First-principles data

Task: estimate the WC result for the (110) ordered Ba0.5Sr0.5O surface in P4/mmm (5.4 Å thick layer).
Answer: ionization potential 2.35 eV

Task: estimate the PBEsol result for a neutral vanadium-on-P antisite in ZrVP (zirconium vanadium phosphide) in Pnma (relative to the pure elements, supercell of 24 atoms).
Answer: formation energy 4.93 eV

Q: What does LDA give for Cl substituting for S (site 4 of 5) in Ba4Se3S5 in P1 (1 in 15) (remark: doubtful)?
A: The substitution energy is -1.21 eV.

Q: What does TPSS give for a sheet of Sc2Ge2S5?
A: The electron affinity is 5.06 eV.